Computed values

ordered PtGeTe$_{0.5}$Se$_{0.5}$ (P2$_1$, #4), 2 + 2 superlattice by HSE06 → mean interatomic distance between tellurium and its 4 nearest neighbouring atoms 2.630 angstrom, mean interatomic distance between selenium and its 4 nearest neighbouring atoms 2.576 angstrom
ordered CuIn$_{0.5}$Al$_{0.5}$STe$_{0.5}$Se$_{0.5}$ (P1, #1), 2 + 2 superlattice by r²SCAN → mean interatomic distance between tellurium and its 4 nearest neighbouring atoms 2.629 angstrom